Calculated properties

## AgAt (space group F-43m), (110) surface, 7.0 Å film
optB86b-vdW results
valence band maximum below the vacuum level: 5.44 eV

## KBiSeTe (space group R3m), Cl substituting for Se, 1 in 7
DFT-r2SCAN results
lattice parameter a: 4.496 Å
lattice parameter c: 23.51 Å
mean distance between the dopant and its 6 nearest neighbours: 3.239 Å
ΔV/V (per-atom volumes): 1.556 %

## Sn3ZnO4 (space group Pm)
r2SCAN+rVV10 results
volume: 18.0 Å³ per atom

## Ag4Cu3 (space group C2/m), (100) slab, 9.4-Å-thick slab
TM results
electron work function: 4.43 eV